Computed values

With r2SCAN meta-GGA, we obtain for O6Pb3Ti (Pm) a density of 8.53 g/cm³, an energy above competing phases of 41 meV/atom and a cohesive energy of 4.80 eV/atom.
With optB86b-vdW, we obtain for GaInS3 (P-3m1) a density of 4.13 g/cm³.